First-principles data

We ran DFT-HSE06 on GaTiZn (P63/mmc) and found that its density of states within about 0.4 eV of the Fermi level is 0.295 states/eV per atom, its shear modulus (Hill average) is 84.70 GPa, its Young's modulus (Hill average) is 206.1 GPa, its elastic constant C11 is 237.4 GPa, its elastic constant C12 is 81.98 GPa and its elastic constant C13 is 58.09 GPa. We ran DFT-r2SCAN on C2GaInV4 (P-6m2) (superlattice with a 1 + 1 repeat) and found that its density of states within about 0.4 eV of the Fermi level is 0.611 states/eV per atom. When AlOs4 (I4/m) is calculated with DFT-PBEsol, the density of states within about 0.4 eV of the Fermi level is 0.940 states/eV per atom. When NbWS4 (R-3m) (2 + 2 superlattice) is calculated with mTASK, the density of states within about 0.4 eV of the Fermi level is 0.396 states/eV per atom. When RuV5 (Cmmm) is calculated with DFT-PBEsol, the density of states within about 0.4 eV of the Fermi level is 1.012 states/eV per atom, the shear modulus (Hill average) is 73.18 GPa, the Young's modulus (Hill average) is 198.3 GPa, the Poisson's ratio (Hill average) is 0.355, the longitudinal speed of sound in a polycrystal is 6.522 km/s and the transverse speed of sound in a polycrystal is 3.094 km/s. We ran r2SCAN+rVV10 on Ni3RuTaTi (R3m) and found that its density of states within about 0.4 eV of the Fermi level is 1.150 states/eV per atom. We ran r2SCAN-L on C3Hf4N3Y2 (P2/m) (superlattice with a 1 + 1 repeat) and found that its density of states within about 0.4 eV of the Fermi level is 0.157 states/eV per atom. When SnTi3 (Cmcm) is calculated with BEEF-vdW, the density of states within about 0.4 eV of the Fermi level is 1.180 states/eV per atom.